Q: What does rev-vdW-DF2 give for C6H6 adsorbed on the Si-terminated Mo3Si(110) surface precovered with 17.7 Si atoms/nm² (slab cell with a surface area of 1.35 nm²) (remark: the search may have missed a lower arrangement of the layer)?
A: The C-C bond length within the adsorbate is 1.40 Å.

Q: What does rev-vdW-DF2 give for Al(N(CH3)2)2(C5H5) adsorbed on Al-terminated NiAl(100) (remark: an adsorbate's ring lies on the surface, and has nearly left its metal)?
A: The C-C bond length within the adsorbate is 1.55 Å and the Al-C bond length within the adsorbate is 1.98 Å.